At the r²SCAN+rVV10 level, Mo5NiP2 [Pmmn] shows a formation energy of -0.3 eV/atom.

At the r2SCAN level, Mg2V3S5 [C2/c] shows a shear modulus of 60 GPa and a Young's modulus of 147 GPa.

According to r2SCAN, the Ni2VGe(11-20) surface [P6_3/mmc] has a surface energy of 1.9 J/m2.

According to r²SCAN+D4, S6O18 [R-3] has a formation energy of -1.1 eV/atom. In experiments on SO3 (monoclinic α), the formation enthalpy is -455 kJ/mol (298 K).

According to r2SCAN, KBaAuTe [P4/nmm] has a density of 5.90 g/cm³, an energy above competing phases of 126 meV/atom and a cohesive energy of 3.32 eV/atom.

At the r2SCAN level, the (11-1) surface of W2Al4Si [P2/m] shows a surface energy of 2.1 J/m2.

According to r²SCAN+rVV10, NiSc2Se5 [Cm] (remark: the magnetic order is undecided) has a largest atomic moment of 0.62 μB, a magnetisation of 0.02 T, a size of the spin polarisation at Fermi level of 47 % and a lead of parallel spins over the best other order of 0.0 meV per magnetic atom.

According to r²SCAN+rVV10, CoPtGa2Te6 [P-3m1] has a volume of 26 Å³/atom.

At the r2SCAN level, the (101) surface of HfPd6Ga [P4/mmm] shows a work function of 4.6 eV.

According to r2SCAN, Mg3MoN4 [Pmn21] has a magnetic moment of 0.0 μB/atom.

At the r²SCAN+rVV10 level, the Ag2HgGeTe4(001) surface [I-42m] shows a surface energy of 0.3 J/m2.

According to r2SCAN, shandite-type Ni3Tl2S2 (remark: the magnetic order is undecided) has a largest atomic moment of 0.13 μB, a magnetisation of 0.04 T, a size of the spin polarisation at Fermi level of 2 % and a lead of parallel spins over the best other order of 1 meV per magnetic atom.

According to r2SCAN, MoPdAg2 [P2_1/m] has a density of 10.60 g/cm³, an energy above competing phases of 155 meV/atom, a cohesive energy of 3.77 eV/atom and a states at Fermi level of 0.47 per eV per atom.

According to r2SCAN, MoIrAl3 [P-3m1] has a density of 7.27 g/cm³, an energy above competing phases of 273 meV/atom, a cohesive energy of 5.09 eV/atom and a states at Fermi level of 0.46 per eV per atom.

At the HSE06 level, CsFeSiO4 [Pmc21] shows a calculated least direct gap of 4.64 eV and a density of 3.82 g/cm³.

According to PBEsol, the VFe(102) surface [I4/mcm] has a work function of 4.4 eV.

According to r²SCAN+U+rVV10, CrMoF7 [P21/c] has a largest atomic moment of 2.38 μB, a magnetisation of 0.00 T and a lead of parallel spins over the best other order of -7 meV per magnetic atom.

According to r²SCAN+rVV10, SnMo3SiN5 [P-3] has a volume of 13 Å³/atom.

According to r2SCAN, CuHfMoS4 [Imma] has a largest atomic moment of 1.74 μB, a magnetisation of 0.00 T and a lead of parallel spins over the best other order of -159 meV per magnetic atom.

According to HSE06, BiTiOsO6 [P1] has a magnetic moment of 0.0 μB/atom.

According to r2SCAN, Ti3MnFe4Co4AlSi3 [Fm-3m] has a magnetic moment of 0.4 μB/atom.

At the r2SCAN level, Hf2MnZn3 [R-3m] shows a largest atomic moment of 3.50 μB, a magnetisation of 0.09 T, a size of the spin polarisation at Fermi level of 5 % and a lead of parallel spins over the best other order of -184.6 meV per magnetic atom.

At the r2SCAN level, Sr2FeAuS4 [P-1] shows a magnetic moment of 0.0 μB/atom.

At the r2SCAN level, YNiZn4 [P-6m2] shows a volume of 16 Å³/atom.